DFT results

Compound, Symmetry, Theory, ΔHf [eV/atom]
Al2NiAg2Ru3, P4/mmm, PET-OMat-S (machine-learned potential), 0.07